Q: What does transition-state theory on HSE06-D3(BJ)//r2SCAN+rVV10 give for (benzene)(1,3-cyclohexadiene)ruthenium adsorbed on a full inhibitor layer of bis(dimethylamino)dimethylsilane (bound by SiMe2(NMe2)2 + H* → SiC4H12N* + C2H7N; 0.7 per nm²) on methylated amorphous SiO2 with 2.8 × 10¹⁴ Si-CH3/cm² and 1.4 × 10¹⁴ OH/cm² (SiOCH model) (1.45 nm² cell) (remark: not checked against measurements; one patch of a glass that a learned potential made; the slab may have a lower form; with estimated vibrations)?
A: The Arrhenius parameter E_a of molecular desorption at 250 °C is 0.65 eV, the log10 of the rate constant for non-dissociative desorption in s⁻¹ at 150 °C is 10.1, the log10 of the rate constant for non-dissociative desorption in s⁻¹ at 250 °C is 11.6 and the log10 of the rate constant for non-dissociative desorption in s⁻¹ at 350 °C is 12.6.